Crystal & Symmetry & System & Theory & Result \\
\hline
tetragonal K$_{2}$PtI$_{6}$ (potassium hexaiodoplatinate) & P4/mnc, tetragonal & selenium substitutional on iodine (Se$_\text{I}$) (5-fold site), substituted fraction x = 1/24 & GGA-PBEsol & a-axis length 7.372 Å; unit-cell parameter c 11.82 Å; average nearest-neighbor distance at the doped site 2.438 Å; change in average atomic volume -0.636 % \\
Li2ZnSi & F-43m & Mg substituting for Li (next to 4 Li and 4 Si), 1 in 16 & r²SCAN & a-axis length 6.051 Å; average distance from the impurity site to the 8 nearest atoms 2.678 Å; change in average atomic volume 2.590 % \\
rhombohedral perovskite lanthanum gallate & - & germanium substitutional on gallium (Ge$_\text{Ga}$), substituted fraction x = 1/6 & r²SCAN & a-axis length 5.549 Å; unit-cell parameter c 13.52 Å; average distance from the impurity site to the 6 nearest atoms 2.003 Å; change in average atomic volume 1.671 % \\
hexagonal Al$_{3}$Au$_{7}$ & P6$_{3}$mc, hexagonal & indium substitutional on aluminum (In$_\text{Al}$), substituted fraction x = 1/12 & r²SCAN & a-axis length 8.299 Å; unit-cell parameter c 5.921 Å; average distance from the impurity site to the 8 nearest atoms 2.832 Å; change in average atomic volume 0.916 % \\
tetragonal Mn$_{2}$B (dimanganese boride) & I4/mcm, tetragonal & phosphorus substitutional on boron (P$_\text{B}$), substituted fraction x = 1/8 & r²SCAN & a-axis length 5.075 Å; unit-cell parameter c 4.099 Å; average distance from the impurity site to the 10 nearest atoms 2.203 Å; change in average atomic volume 2.797 % \\
orthorhombic Ge$_{3}$Si$_{3}$Sn$_{4}$ & Imm2, orthorhombic & arsenic substitutional on tin (As$_\text{Sn}$) (site 2 of 4), dopant: As, 12.5% & r²SCAN & a-axis length 4.207 Å; unit-cell edge length b 4.199 Å; unit-cell parameter c 29.62 Å; average distance from the impurity site to the 4 nearest atoms 2.532 Å; change in average atomic volume -1.194 % \\
orthorhombic IrYZn & Cmcm, orthorhombic & platinum substitutional on iridium (Pt$_\text{Ir}$), substituted fraction x = 1/12 & r²SCAN & a-axis length 4.141 Å; unit-cell edge length b 9.894 Å; unit-cell parameter c 5.535 Å; average distance from the impurity site to the 11 nearest atoms 2.913 Å; change in average atomic volume 0.274 % \\
FeSi2 & Cmce & Li substituting for Fe (site 1 of 2), 1 in 8 & r²SCAN & a-axis length 9.944 Å; unit-cell edge length b 7.689 Å; unit-cell parameter c 7.831 Å; average distance from the impurity site to the 8 nearest atoms 2.392 Å; change in average atomic volume 2.064 % \\
monoclinic S$_{5}$TaTe$_{3}$W$_{3}$ & Pm, monoclinic & selenium substitutional on sulfur (Se$_\text{S}$) (site 2 of 5), substituted fraction x = 1/10 & r2SCAN+rVV10 & a-axis length 5.757 Å; unit-cell edge length b 3.341 Å; unit-cell parameter c 13.41 Å; average distance from the impurity site to the 3 nearest atoms 2.566 Å; change in average atomic volume 1.200 % \\
trigonal As$_{3}$Y$_{5}$ & P-31m, trigonal & silicon substitutional on arsenic (Si$_\text{As}$), substituted fraction x = 1/18 & r²SCAN & a-axis length 8.500 Å; unit-cell parameter c 6.141 Å; average distance from the impurity site to the 11 nearest atoms 3.156 Å; change in average atomic volume 0.196 % \\
Al7P5Sb2 & Cm & Ru substituting for Al (site 1 of 7), 1 in 21 & r²SCAN & a-axis length 6.943 Å; unit-cell edge length b 3.974 Å; unit-cell parameter c 23.10 Å; average distance from the impurity site to the 4 nearest atoms 2.334 Å; change in average atomic volume -0.770 % \\
tetragonal Fe$_{3}$MnSe$_{4}$ & P-42m, tetragonal & gold substitutional on manganese (Au$_\text{Mn}$), substituted fraction x = 1/4 & GGA-PBEsol & a-axis length 5.324 Å; unit-cell parameter c 5.329 Å; average distance from the impurity site to the 10 nearest atoms 2.631 Å; change in average atomic volume 0.388 % \\